First-principles data

YAu2Mg2 (I4/mmm), on the lattice of YAu2Al2 / DFT (PBEsol) / density of states N(E) averaged over approximately E$_F$ ± 0.2 eV 0.538 states/eV per atom / polarization-averaged intraband plasma energy 6.182 eV / basal-plane Drude plasma energy ħω_p 6.333 eV / intraband plasma energy for polarisation parallel to the c axis 5.868 eV / ⟨ρλ⟩ (orientational average) 9.443 10⁻¹⁶ Ω m² / ab-plane ρ × λ 8.726 10⁻¹⁶ Ω m²
Nb5Ag (Cmmm), -1.5% uniaxial strain along [100] / r2SCAN+D3(BJ) / density of states N(E) averaged over approximately E$_F$ ± 0.2 eV 0.917 states/eV per atom / strain energy E$_s$ 1.932 meV atom⁻¹ / σ (uniaxial, tension positive) -2.260 GPa
HfV$_5$ (P-3m1, No. 164) / BEEF-vdW / density of states N(E) averaged over approximately E$_F$ ± 0.2 eV 1.648 states/eV per atom
CaIn$_2$GaAl (I-4m2, No. 119) / DFT (PBEsol) / density of states N(E) averaged over approximately E$_F$ ± 0.2 eV 0.266 states/eV per atom / polarization-averaged intraband plasma energy 4.515 eV / basal-plane Drude plasma energy ħω_p 5.213 eV / intraband plasma energy for polarisation parallel to the c axis 2.607 eV / ⟨ρλ⟩ (orientational average) 21.79 10⁻¹⁶ Ω m² / ab-plane ρ × λ 16.73 10⁻¹⁶ Ω m²
TiZrC (P3m1, No. 156) / GAM / density of states N(E) averaged over approximately E$_F$ ± 0.2 eV 0.686 states/eV per atom / Fermi velocity averaged over the Fermi surface 2.686 10⁵ m/s / polarization-averaged intraband plasma energy 3.166 eV / basal-plane Drude plasma energy ħω_p 3.586 eV / intraband plasma energy for polarisation parallel to the c axis 2.086 eV / ⟨ρλ⟩ (orientational average) 17.51 10⁻¹⁶ Ω m²
ordered BaIn$_{0.5}$Al$_{1.5}$ (Cm, No. 8) / hybrid DFT (HSE06) / density of states N(E) averaged over approximately E$_F$ ± 0.2 eV 0.085 states/eV per atom
Rh$_5$Cd (P4/mmm, No. 123), uniaxially strained by +2.4% along [110] / hybrid DFT (HSE06) / density of states N(E) averaged over approximately E$_F$ ± 0.2 eV 0.861 states/eV per atom / strain energy E$_s$ 6.111 meV atom⁻¹ / σ (uniaxial, tension positive) 5.763 GPa
Rh6Al2B (Fm-3m) / hybrid DFT (HSE06) / density of states N(E) averaged over approximately E$_F$ ± 0.2 eV 0.445 states/eV per atom